ZnCdO2 (space group P3m1), pressure: 20 GPa; DFT-PBEsol; softest optical mode frequency at q = 0 (negative if unstable): -36.93 1/cm